DFT-r2SCAN run on Au1 In2 (Pnma), biaxially strained by -0.8% in the (100) plane finished: longest center-to-vertex distance in the In coordination polyhedron = 3.658 Å, strain along the (100) plane normal = 1.125 %
M06-2X run on Br4 Si1 (I-43m) finished: calculated Eg = 8.05 eV
MACE-MPA-0 (machine-learned potential) run on Al3 O2 Sc9 (P-3m1), uniaxial strain ∥ [11-20]: -3.6% finished: total energy per atom referenced to zero strain = 10.34 meV per atom, uniaxial stress σ (positive in tension) = -5.095 GPa
DFT-PBEsol run on Mg1 Pb1 S1 Se1 (R3m), uniaxial strain ∥ [0001]: +2.4% (remark: without LO-TO splitting) finished: highest Γ-point phonon frequency = 231 cm⁻¹
DFT-r2SCAN run on Cu1 Sc1 Se3 Zn1 (Cm) finished: formation energy = -1.00 eV per atom
AM05 run on Be1 Cd3 S4 (I-42m), +2% uniaxial deformation along [110], cell otherwise fixed finished: direction-averaged hole mass mh (harmonic mean) = 0.393 m_e
rev-vdW-DF2 run on S2 Se1 (Pa-3) finished: V/N = 20.0 A^3/atom
rVV10 run on C8H16N2O8S2 (P-1) finished: calculated minimum direct band gap = 3.166 eV
DFT-r2SCAN run on Al2 Mg1 Si1 Zn1 (I4mm), +3% uniaxial deformation along [110], cell otherwise fixed (remark: doubtful) finished: real part of the complex refractive index at 193 nm = 0.351
vdW-DF2 run on Se3 Si1 (P2_1/m) finished: formation energy = 0.00 eV per atom
DFT-HSE06 run on As1 B5 P2 Sb2 (P1), ordered, space group P1, 67% unlike pairs finished: crystallographic density Dx = 5.076 g/cm3, average distance from each atom to its closest neighbor = 2.030 Å
DFT-r2SCAN run on Pb4Sn3Te7 (R3m) finished: V/N = 33.8 A^3/atom
MS-B86bl run on Ag1 As1 Pd1 Sb1 Sr1 (P4/nmm) finished: formation energy = -0.63 eV per atom
DFT-r2SCAN run on Zr2Ti2Hg (Cmmm) finished: crystallographic density Dx = 7.871 g/cm3, average distance from each atom to its closest neighbor = 3.030 Å, cell length a = 4.348 Å, cell length b = 21.67 Å, unit-cell parameter c = 4.289 Å, average Hg-site bond length (12 nearest neighbors) = 3.063 Å
MACE-MPA-0 (machine-learned potential) run on Mn1 Mo1 Ni2 (I4/mmm) finished: formation energy = -0.05 eV per atom
DFT-PBEsol run on Al1 Ga1 In1 Ir2 Pd1 Ta3 (Pm) finished: V/N = 15.9 A^3/atom